Simulation summary

formula & case & theory & remark & result \\
\hline
the reaction CH3OH* → CH3* + OH* on Ru(0001) precovered with 1.3 (EtCp) per nm² & 1.59 nm² cell & harmonic transition-state theory on r2SCAN+rVV10//rev-vdW-DF2 & the same calculation in rev-vdW-DF2 missed its lab check on clean surfaces' barriers; only an estimate, as no saddle converged & base-10 logarithm of the forward reaction rate constant in s⁻¹ at 200 °C -0.3; base-10 logarithm of the forward reaction rate constant in s⁻¹ at 300 °C 2.0; base-10 logarithm of the forward reaction rate constant in s⁻¹ at 400 °C 3.6; log10 of the site-normalized backward rate constant in s⁻¹ at unit coverages, 300 °C -7.1; log10(s$_r$) at 300 °C, with s$_r$ the reactive sticking coefficient without blocking by the layer -7.4 \\
hydrogen loss from adsorbed CHNH$_2$ (CHNH$_2$* → CHNH* + H*) on the Mo/Si-terminated (110) slab of tetragonal MoSi$_2$ & - & harmonic transition-state theory on RPBE//rev-vdW-DF2 & - & base-10 logarithm of the forward reaction rate constant in s⁻¹ at 200 °C 2.8; base-10 logarithm of the forward reaction rate constant in s⁻¹ at 300 °C 4.6; base-10 logarithm of the forward reaction rate constant in s⁻¹ at 400 °C 5.8; log10 of the site-normalized backward rate constant in s⁻¹ at unit coverages, 300 °C -1.0 \\
CH$_3$CH$_2$OH + Cl → CH$_3$CH$_2$O + HCl reaction with all species adsorbed on Mo(110) & - & harmonic transition-state theory on rev-vdW-DF2 & this method missed its lab check on barriers & log10 k$_{fwd}$ (s⁻¹ per site, unit coverages) at 200 °C 0.9; log10 k$_{fwd}$ (s⁻¹ per site, unit coverages) at 300 °C 3.1; log10 k$_{fwd}$ (s⁻¹ per site, unit coverages) at 400 °C 4.6; log10 of the site-normalized backward rate constant in s⁻¹ at unit coverages, 300 °C 8.6 \\
the reaction CHC* → C2* + H* on Rh(211) & - & harmonic transition-state theory on RPBE//rev-vdW-DF2 & - & base-10 logarithm of the forward reaction rate constant in s⁻¹ at 200 °C 2.5; base-10 logarithm of the forward reaction rate constant in s⁻¹ at 300 °C 4.5; base-10 logarithm of the forward reaction rate constant in s⁻¹ at 400 °C 5.8; log10 of the site-normalized backward rate constant in s⁻¹ at unit coverages, 300 °C 7.3 \\